DFT results

Formula; Symmetry; Theory; Perceptual lightness L*; CIE 1976 a* coordinate; CIELAB b* (+ yellow, − blue); CIE 1976 a,b chroma
Y6Ge2TeSe3; C2/m; r2SCAN+rVV10; 63; 2; 0.00; 2
SrAu4Bi; F-43m, no. 216; DFT-r2SCAN; 79; -4; -1; 4
ScMgZr2; P4mm, no. 99; DFT-r2SCAN; 81; 2; 5; 5
Zr4SiTe5; C2/m; r2SCAN+rVV10; 70; 1; 9; 9
CuAu2Zn6; C2/m; DFT-r2SCAN; 90; -1; 4; 4
LaNi2Ge; P63/mmc; DFT-r2SCAN; 76; 0.00; 7; 7
YTiRuSi2; I-4m2; DFT-r2SCAN; 77; 0.00; 4; 4
V3Mn4Al; Pmmm, no. 47; DFT-r2SCAN; 76; 2; 1; 2
CoPt5Zn4; P4/mmm; DFT-r2SCAN; 81; 0.00; 4; 4
Y2Au3Si; Fmmm, no. 69; DFT-r2SCAN; 76; 0.00; 13; 13
Sc5Al2Sb; I4/mcm; DFT-r2SCAN; 74; 3; 7; 7
La2ScSi2; P4/mbm, no. 127; DFT-r2SCAN; 76; 1; 6; 6
CuAu4Sn; Pmmm, no. 47; DFT-r2SCAN; 88; 1; 5; 5
Sr2Pd4InSb3; P-4m2, no. 115; DFT-r2SCAN; 80; -8; 34; 35
La2Sn3Bi3; Pmmm, no. 47; r2SCAN+rVV10; 85; 0.00; 2; 2
SrLaRh5As2; P4/mmm; DFT-r2SCAN; 79; 1; 9; 9